Calculated properties

Ba3AlSb2O9 (P-3m1), N substituting for O (next to 2 Sb), 1 in 18; GGA-PBEsol; N(E) within ~0.4 eV of EF: 0.041 states/eV per atom
InNb₂Hf₂ (I4/mmm); r2SCAN+rVV10+SOC; N(E) within ~0.4 eV of EF: 0.846 states/eV per atom
In₂Cu₃Pd₄ (C2/m), neutral copper-on-palladium antisite defect (Cu(Pd)) (next to 6 Cu, 3 In and 3 Pd), calculated in a cell of 36 atoms; BEEF-vdW; N(E) within ~0.4 eV of EF: 0.340 states/eV per atom
La₄GeBiTe₂ (P2/m), bismuth-site antimony (Sb(Bi)), on 1 of 4 sublattice sites; LDA; N(E) within ~0.4 eV of EF: 0.325 states/eV per atom
Nb₂La₂O₅S₂ (I4/mmm); optB88-vdW; N(E) within ~0.4 eV of EF: 0.361 states/eV per atom
AlB₃PAs₃ (Pm), neutral phosphorus-on-aluminum antisite defect (P(Al)), calculated in a cell of 32 atoms; GGA-PBEsol; N(E) within ~0.4 eV of EF: 0.121 states/eV per atom
WNb₃Si₂C₆ (P3m1), neutral silicon vacancy (V(Si)) (site 1 of 2), calculated in a cell of 36 atoms; GGA-PBEsol; N(E) within ~0.4 eV of EF: 0.456 states/eV per atom
Pt₃RhSr₂Si₄ (P4̄m2), neutral rhodium self-interstitial (Rhᵢ), calculated in a cell of 30 atoms; HSE06; N(E) within ~0.4 eV of EF: 0.367 states/eV per atom
Ti₈C₄NO₃ (R3̄m); r²SCAN; N(E) within ~0.4 eV of EF: 0.374 states/eV per atom
RhIrMo₂ (Pmm2), neutral rhodium-on-molybdenum antisite defect (Rh(Mo)) (site 1 of 2), calculated in a cell of 32 atoms; optPBE-vdW; N(E) within ~0.4 eV of EF: 0.736 states/eV per atom
Co₂Ti₅ (P1̄); r²SCAN; N(E) within ~0.4 eV of EF: 0.871 states/eV per atom
ZrTa3Pt2Ge4 (Cm); vdW-DF3-opt2; N(E) within ~0.4 eV of EF: 0.394 states/eV per atom
La2PdCu3Ge4 (P-4m2); BEEF-vdW; N(E) within ~0.4 eV of EF: 0.446 states/eV per atom
ZnY₄Se₃ (I4/mmm), neutral selenium vacancy (V(Se)) (site 1 of 2), calculated in a cell of 32 atoms; HSE06; N(E) within ~0.4 eV of EF: 0.411 states/eV per atom
NiCoFe₂ (Cm), neutral iron vacancy (V(Fe)) (next to 9 Fe and 3 Ni), calculated in a cell of 36 atoms; r²SCAN; N(E) within ~0.4 eV of EF: 0.894 states/eV per atom; spin polarization near the Fermi level: -68.16 %; total spin moment ms of the cell: 70.53 Bohr magnetons; largest local spin magnetic moment μ_spin: 2.927 Bohr magnetons
Fe9Co2Pt (P4/mmm); HSE06; N(E) within ~0.4 eV of EF: 0.322 states/eV per atom; spin polarization near the Fermi level: -35.92 %; largest local spin magnetic moment μ_spin: 3.203 Bohr magnetons
Sn₄GeSi₉ (Cm), neutral interstitial oxygen atom (Oᵢ), calculated in a cell of 42 atoms; OFR2 (remark: doubtful: a reported test of magnetic order or of stability may not show what is said of it); N(E) within ~0.4 eV of EF: 0.122 states/eV per atom
NbTiC (R3m); revTPSS; N(E) within ~0.4 eV of EF: 0.730 states/eV per atom
Ga₄Rh₂Mg (P4₂/mnm); MVS; N(E) within ~0.4 eV of EF: 0.371 states/eV per atom
ordered Hf₀.₂₅Zr₀.₅Ti₀.₂₅N (P3m1), zirconium-site tantalum (Ta(Zr)) (site 2 of 2), on 1 of 8 sublattice sites; rMS-RPBEl; N(E) within ~0.4 eV of EF: 0.298 states/eV per atom
Ni₃Si (trinickel silicide) (Pm3̄m), silicon-site ruthenium (Ru(Si)), on 1 of 8 sublattice sites; HISS; N(E) within ~0.4 eV of EF: 0.207 states/eV per atom; spin polarization near the Fermi level: 33.90 %; total spin moment ms of the cell: 11.9 Bohr magnetons; largest local spin magnetic moment μ_spin: 2.400 Bohr magnetons
Zn₄AgLa₂Ge₃ (P4̄m2), neutral zinc vacancy (V(Zn)) (site 1 of 3), calculated in a cell of 30 atoms; HSE06; N(E) within ~0.4 eV of EF: 0.267 states/eV per atom
TiCoNiZn (F-43m), Ir substituting for Co, 1 in 8; GGA-PBEsol; N(E) within ~0.4 eV of EF: 0.741 states/eV per atom; spin polarization near the Fermi level: 1.01 %
Pd₂Pt₃Co₅ (P4/mmm), cobalt-site iron (Fe(Co)) (next to 4 Co and 8 Pt), doped with 10% iron; r²SCAN; N(E) within ~0.4 eV of EF: 0.782 states/eV per atom; spin polarization near the Fermi level: -63.59 %; total spin moment ms of the cell: 24.84 Bohr magnetons; largest local spin magnetic moment μ_spin: 3.286 Bohr magnetons